DFT results

## YRh2Al2 (space group I4/mmm)
PBEsol+SOC results
density of states within about 0.2 eV of the Fermi level: 0.509 states/eV per atom

## Co5Pd (space group P4/mmm)
DFT (LDA) results
density of states within about 0.2 eV of the Fermi level: 1.146 states/eV per atom
spin polarisation near the Fermi level: -69.54 %
largest spin moment on one atom: 1.675 μB

## TaV2Cr4Mo (space group Pmmm)
optB86b-vdW results
density of states within about 0.2 eV of the Fermi level: 0.672 states/eV per atom

## Mo4W5 (space group C2/m), ε_biax = -2% in the (001) plane
DFT-r2SCAN results
density of states within about 0.2 eV of the Fermi level: 0.471 states/eV per atom
energy relative to the unstrained cell: 23.35 meV/atom
mean in-plane stress, positive in tension: -11.85 GPa

## Co5Ir (space group P4/mmm)
PBEsol+SOC results
density of states within about 0.2 eV of the Fermi level: 1.310 states/eV per atom
largest spin moment on one atom: 1.656 μB
largest orbital moment on one atom, in size: 0.065 μB

## Zr2NbB6 (space group R-3m)
rMS-RPBEl results
density of states within about 0.2 eV of the Fermi level: 0.205 states/eV per atom

## Ni2AuAgPb4 (space group P2/m)
BEEF-vdW results
remark: doubtful
density of states within about 0.2 eV of the Fermi level: 0.636 states/eV per atom

## Ti6C (space group P-31m)
DFT (LDA) results
density of states within about 0.2 eV of the Fermi level: 0.989 states/eV per atom

## YWO4 (space group Cmmm), ε_biax = +1.5% in the (010) plane
DFT-r2SCAN results
density of states within about 0.2 eV of the Fermi level: 0.407 states/eV per atom
energy relative to the unstrained cell: 9.041 meV/atom
mean in-plane stress, positive in tension: 7.510 GPa

## TiOsFeAl (space group F-43m), +1.2% biaxial strain in the (001) plane
DFT-PBEsol results
density of states within about 0.2 eV of the Fermi level: 0.827 states/eV per atom
mean Fermi velocity: 2.631 10⁵ m/s
spin polarisation near the Fermi level: -56.74 %
largest spin moment on one atom: 0.869 μB
magnetocrystalline anisotropy (positive for an easy axis): -0.082 meV/atom
magnetocrystalline anisotropy per volume (positive for an easy axis): -0.987 MJ/m³

## Li2IrBr2Cl4 (space group P-1)
r2SCAN-L results
density of states within about 0.2 eV of the Fermi level: 0.808 states/eV per atom

## Hf2C (space group P-3m1), lattice parameters set to Nb2C values
r2SCAN+D3(BJ)-ATM results
density of states within about 0.2 eV of the Fermi level: 0.468 states/eV per atom
mean Fermi velocity: 3.841 10⁵ m/s